crystal; symmetry; method; remark; enthalpy of formation [eV per atom]
CuGaC4PN3; R3m; r2SCAN; -; 0.43
HgGaAlTeSe3; P1; r2SCAN; -; -0.64
Pd2Ti3; I4/mmm; revTPSS; -; -0.39
Be4PbSSe4; I-4m2; PBEsol; -; -0.66
Ca2NaSbO; P4/mmm; PBEsol+D3(BJ); doubtful: it includes the strain energy of another functional's geometry; -1.75
GaSbNP; P3m1; MS2; doubtful: it includes the strain energy of another functional's geometry; 0.14
Al2BaSe4; Ama2; r2SCAN+D4; -; -1.42
CdPb2SSe2; P-3m1; HSE06; -; -0.58
UAg2O4; I4/mmm; r2SCAN; -; -1.88
Al3Ga2As5; I-4m2; r2SCAN+SOC; -; -0.56
PtNb2V; P42/mmc; PBEsol; -; -0.37
AlGaPt2Sr; I-4m2; PBEsol; -; -0.88
Ti3TaSi4; Pmm2; rSCAN; doubtful: it includes the strain energy of another functional's geometry; -0.42
NiZnScY; F-43m; PBEsol; -; -0.35
PbNi2Sc2; Immm; optB88-vdW; doubtful: it includes the strain energy of another functional's geometry; -0.44
Mg2CaNAs; P4/mmm; r2SCAN; -; -1.02
InAuIrHf; F-43m; PET-OMAD-S (machine-learned potential); -; -0.44
K2Te; P4/nmm; SG4; -; -0.88
Pd2K4S5O; Cm; r2SCAN; -; -0.76
Ag2HgSnS4; I-42m; LDA; -; -0.31
AlGa3P2Sb2; Cmm2; PBEsol; -; -0.21
Ag2Al2STeSe2; C2; vdW-DF-cx; doubtful: it includes the strain energy of another functional's geometry; -0.54
K2TiBr4Cl2; I4/mmm; optB88-vdW; -; -1.93
ZrSnNa2Se2S2; P2/m; rSCAN; doubtful: it includes the strain energy of another functional's geometry; -1.29